Calculated properties

TaWSiGe (Pmm2), 1 + 1 superlattice | PW91+SOC | mean density of states in a window of roughly ±0.4 eV centred on E_F 0.466 states/eV per atom
hexagonal MgVAsP (#187), 2/2 superlattice | DFT-r2SCAN | mean density of states in a window of roughly ±0.4 eV centred on E_F 0.301 states/eV per atom | spin polarization near E_F -4.63 % | maximum local spin moment 1.067 Bohr magnetons
tetragonal AlInB2Sb4 (#115), 1/1 superlattice | r²SCAN+D3(BJ) | mean density of states in a window of roughly ±0.4 eV centred on E_F 0.079 states/eV per atom
orthorhombic W2SiGe (#25) | DFT-PBE | mean density of states in a window of roughly ±0.4 eV centred on E_F 0.362 states/eV per atom
hexagonal TiMoSe4 (#187) | DFT (LDA) | mean density of states in a window of roughly ±0.4 eV centred on E_F 0.332 states/eV per atom
orthorhombic La2Pt2SiGe (#25), 2/2 superlattice | DFT-PBE | mean density of states in a window of roughly ±0.4 eV centred on E_F 0.673 states/eV per atom
tetragonal Sr2Pd4As2SbP (#99), 1/1 superlattice | DFT-r2SCAN | mean density of states in a window of roughly ±0.4 eV centred on E_F 0.427 states/eV per atom
orthorhombic Ni2PtSi (#25) | DFT-PBE (remark: doubtful: the average over energy may be far from the value at the Fermi level itself, and can even change the other way) | mean density of states in a window of roughly ±0.4 eV centred on E_F 0.757 states/eV per atom